Computed values

Q: What does rev-vdW-DF2 give for the reaction AlH2(N(CH3)3)* → AlH(N(CH3)3)* + H* on Al/Cu-terminated η2-CuAl(001) (axes b < c < a)?
A: The Al-H bond length in the transition state (breaking bond) is 2.54 Å, the imaginary frequency of the transition state (magnitude, rigid slab) is 353 1/cm and the E$_{ZPE}$(TS) − E$_{ZPE}$(IS) is -0.07 eV.